Calculated properties

- copper aluminum telluride (CuAlTe₂) in R3m: DFT (r2SCAN) E_form -0.4 eV/atom
- V4GaGe in P4/mmm: PET-MAD-S 1.6 (machine-learned potential) isotropic shear modulus μ (Hill approximation) 69.78 GPa, Young's modulus (Voigt–Reuss–Hill average) 183.3 GPa, elastic stiffness coefficient c11 214.9 GPa, elastic stiffness coefficient c12 157.1 GPa, elastic stiffness coefficient c13 115.5 GPa, elastic stiffness coefficient c33 267.4 GPa
- Zr₄WC₄ in I4/m: PET-OMat-S (machine-learned potential) B0 192 GPa
- MnVSe₃ in P2₁/m, +2.25% biaxial strain in the (001) plane, other dimensions held: DFT (LDA) density of electronic states g(E) within roughly 0.2 eV on either side of the Fermi level 0.781 states/eV per atom, largest single-site spin moment (m_max) 3.379 μ_B
- NbWCu₂Al₄ in C222, C222 order: r2SCAN+SOC (remark: doubtful: it includes the strain energy of another functional's geometry) relative energy E_rel (reference: C2 ordering) 1.070 meV atom⁻¹
- TaRh2 in I41/amd: DFT-PBEsol volume per atom 15 Å^3/atom
- Co₃Ni₂Si₅ in P4/mmm: DFT (r2SCAN) B0 201 GPa
- α-nitrogen in Pa3̄, +1.5% shear strain between [001] and [110]: r2SCAN+D3(BJ) (remark: doubtful) harmonic mean of the directional hole effective masses 8.327 m0
- ordered Hf₀.₅Zr₀.₅Fe₂ in F4̄3m, +2% uniaxial strain along [001]: PET-OMat-S (machine-learned potential) volume per atom 14 Å^3/atom
- Ti5Au7 in C2/m: MACE-MPA-0 (machine-learned potential) (remark: without LO-TO splitting) top zone-centre optical mode 210 cm^-1
- Na₂AuCuSe₂ in C2/m: hybrid DFT (HSE06) calculated minimum vertical band gap 1.663 eV
- CsAlTe2 in Ama2: TASK average electron effective mass 0.86 m0
- CsBiS₂ in R3m: DD-RSH-CAM calculated minimum vertical band gap 2.421 eV; vs lab value: CsBiS2 (β, CsSbS2 type, P21/c): band gap = 1.43 eV
- BaAgBr6 in C2/m: PET-MAD-S 1.6 (machine-learned potential) volume per atom 32 Å^3/atom
- TaSiP in P4/nmm: DFT (r2SCAN) E_form -0.6 eV/atom
- TaRh in P2₁/m: PET-OMat-S (machine-learned potential) isotropic shear modulus μ (Hill approximation) 69.72 GPa, Young's modulus (Voigt–Reuss–Hill average) 189.4 GPa, VRH Poisson's ratio 0.359, speed of sound (longitudinal, polycrystalline) 4.646 km/s, transverse sound velocity vt of the polycrystalline aggregate 2.181 km/s, Debye temperature ΘD from the average sound velocity 289.6 K
- AgMnF₃ in Pm3̄m: DFT (r2SCAN) net magnetization 1.0 Bohr magnetons per atom
- Al4SbAs3 in Amm2: r2SCAN+D4 volume per atom 24 Å^3/atom
- Ag₃SnTe₄ in Pmn2₁: DFT-PBEsol E_form -0.1 eV/atom
- TiMoS₂Te₂ in P6̄m2: r2SCAN+rVV10 volume per atom 22 Å^3/atom
- Sc₃Pb₇ in Cmmm: DFT-PBEsol volume per atom 26 Å^3/atom
- ordered Hf₀.₈Zr₀.₂Ag in P4/mmm: DFT (LDA) (remark: doubtful) density of electronic states g(E) within roughly 0.2 eV on either side of the Fermi level 0.989 states/eV per atom
- C14H16Cl2N2O6 in P-1, at 8 GPa: r2SCAN+D3(BJ) calculated minimum vertical band gap 1.492 eV
- CsRbHg₂SbP in P3̄m1: DFT-PBEsol isotropic shear modulus μ (Hill approximation) 15.53 GPa, Young's modulus (Voigt–Reuss–Hill average) 38.96 GPa, elastic stiffness coefficient c11 69.06 GPa, elastic stiffness coefficient c12 28.44 GPa, elastic stiffness coefficient c13 9.79 GPa, elastic stiffness coefficient c33 30.72 GPa
- TaNi7 in Fm-3m: EAM (force field) speed of sound (longitudinal, polycrystalline) 5.434 km/s, transverse sound velocity vt of the polycrystalline aggregate 2.889 km/s, Debye temperature ΘD from the average sound velocity 426.4 K
- CaInNO in Pca2₁: DFT (r2SCAN) volume per atom 17 Å^3/atom
- La₃AgN₃ in P4/mmm: hybrid DFT (HSE06) E_form -1.1 eV/atom
- Cr₃Se₄ in R3̄: DFT (r2SCAN) E_form -0.4 eV/atom
- zinc telluride (ZnTe), +2.25% shear strain between [110] and [001]: SG4 harmonic mean of the directional hole effective masses 0.199 m0, ΔE vs. the undeformed cell 1.353 meV atom⁻¹, σ_shear 0.702 GPa; vs lab value: unstrained ZnTe (zinc blende, F-43m): hole mass = 0.6 m_e (single value)
- Zr₂CrAg in P4/mmm, +2% biaxial strain in the (001) plane: DFT (r2SCAN) strain perpendicular to the (001) plane -3.252 %
- NiCo2HfO6 in R3: TASK largest single-site spin moment (m_max) 2.967 μ_B
- ordered AlP₀.₈As₀.₂ in R3̄m: LAK (remark: doubtful: it includes the strain energy of another functional's geometry) E_form -0.2 eV/atom